Simulation summary

Q: What does HSE06 hybrid DFT give for orthorhombic magnesium tin nitride?
A: The enthalpy of formation is -0.36 eV per atom.

Q: What does r2SCAN meta-GGA give for Ge15 Se8 Ta1 Te8 (P1, no. 1)?
A: The bulk elastic modulus is 32 GPa.

Q: What does r2SCAN meta-GGA give for Al1 Ga1 Mn4 (P$\bar{1}$, no. 2)?
A: The Wulff shape elongation is 1.11, the equilibrium morphology flatness is 1.05, the Wulff-averaged surface energy is 1.539 J m⁻², the 5 nm particle formation energy is -0.011 eV per atom and the degree of sphericity of the equilibrium crystal habit is 0.92.

Task: estimate the r2SCAN meta-GGA result for Pd1 Sc2 (Fd$\bar{3}$m, no. 227).
Answer: calculated E$_{g}$ 0.00 eV

Task: estimate the r2SCAN, against HSE06's band edges result for a F interstitial (F$_\text{i}$) in Al3 La1 O6 (C2/c, no. 15).
Answer: donor CTL below the CB minimum 4.49 eV, acceptor ionization energy ΔE$_{A}$ from the valence band edge 1.22 eV and energy separation between the deepest defect level and the nearest band edge 1.22 eV

Task: estimate the r2SCAN meta-GGA result for La1 O9 Sb3 (Cmcm, no. 63).
Answer: shear elastic modulus 62 GPa and Young's modulus of elasticity 163 GPa

Q: What does r2SCAN meta-GGA give for BaTa$_{2}$O$_{6}$ (barium metatantalate) (P4/m, no. 83)?
A: The volume is 13.9 Å^3/atom.

Task: estimate the the study of a defect (r2SCAN, against HSE06's band edges) result for interstitial Na in Ag2InBSe4 (I-4).
Answer: defect formation energy (DFE) with E$_{F}$ at the center of the band gap, under defect-favoring growth conditions 1.92 eV and energy to form the interstitial from its elemental reservoir at a mid-gap Fermi level -0.71 eV